crystal; symmetry; system; theory; remark; result
CaGa2Te4; Cccm; -; r2SCAN+rVV10 and r2SCAN; -; average longitudinal optical (LO) phonon energy 22 meV
chalcopyrite ZnGeSb2; I-42d; electrons; HSE06+SOC; -; "S (300 K, doping 1e+18 cm⁻³) -377 μV/K; S (300 K, doping 1e+19 cm⁻³) -204 μV/K; S (300 K, doping 1e+20 cm⁻³) -91 μV/K; S (300 K, doping 1e+21 cm⁻³) -34 μV/K"
C16H14K2N6O5; C2; -; r2SCAN+rVV10 and r2SCAN; -; "maximum longitudinal piezoelectric stress coefficient 0.05 C/m²; (k_t²)_max 0.3 %; largest effective transverse piezoelectric coefficient of a clamped film 0.11 C/m²; maximum piezoelectric energy-harvesting figure of merit (FOM) 0.37 GPa"
Li5NbO5; C2/m; electrons; r2SCAN+SOC; -; "S (600 K, doping 1e+18 cm⁻³) -735 μV/K; S (600 K, doping 1e+19 cm⁻³) -537 μV/K; S (600 K, doping 1e+20 cm⁻³) -341 μV/K; S (600 K, doping 1e+21 cm⁻³) -162 μV/K"
MnVO4; Imma; evaluated at temperature T = 600 K; r2SCAN+U; -; "ω at 50% κ_ph accumulation (100 nm grains) 127 cm⁻¹; ω at 90% κ_ph accumulation (100 nm grains) 452 cm⁻¹"
Ba2CaMg3F12; R-3m; -; DFT (r2SCAN); "has imaginary modes; without LO-TO splitting"; highest Γ-point phonon frequency 589 cm⁻¹
Ac2GeCl2; P-3m1; evaluated at temperature T = 300 K; r2SCAN+rVV10; -; "lattice thermal conductivity κ_L of an individual 100 nm crystallite along the a axis 1.9 W/m-K; lattice contribution to the thermal conductivity along b within one grain of size 100 nm 1.9 W/m-K; c-axis κ_ph within one 100 nm crystallite 1.2 W/m-K"
ordered MoSe0.5S1.5; P-6m2; holes; r2SCAN+SOC; The undoped crystal's own electrons and holes change the coefficient by 10 μV/K or more up to 10¹⁹ per cm³ at 900 K, and the second set's often at heavier doping and lower temperature too. Those values hang on the gap, and on giving electrons and holes the same relaxation time. r2SCAN usually makes a gap too narrow; "S (300 K, doping 1e+18 cm⁻³) 519 μV/K; S (300 K, doping 1e+19 cm⁻³) 321 μV/K; S (300 K, doping 1e+20 cm⁻³) 136 μV/K; S (300 K, doping 1e+21 cm⁻³) 37 μV/K"
CrMnAs; P4/nmm; -; DFT (r2SCAN); -; "first moment of the normalized phonon density of states 159 cm⁻¹; Debye temperature from the mean lattice vibrational frequency 306 K; width of the widest forbidden frequency range between phonon bands 0 cm⁻¹; vibrational energy at 0 K 29.7 meV atom⁻¹; specific heat c_v at 298 K 0.389 kJ/(kg K)"
La2GaN3; C2/c; -; DFT (r2SCAN); -; highest longitudinal-optic (LO) polar mode frequency 801 cm⁻¹
ScAlWO6; P-31c; electrons; HSE06+SOC; -; "S (600 K, doping 1e+18 cm⁻³) -724 μV/K; S (600 K, doping 1e+19 cm⁻³) -526 μV/K; S (600 K, doping 1e+20 cm⁻³) -330 μV/K; S (600 K, doping 1e+21 cm⁻³) -145 μV/K"
AgCrTe2; R3m; -; r2SCAN+rVV10; -; "root-mean-square displacement of Ag along one axis at 298 K 0.174 Å; root-mean-square displacement of Cr along one axis at 298 K 0.098 Å; root-mean-square displacement of Te along one axis at 298 K 0.103 Å"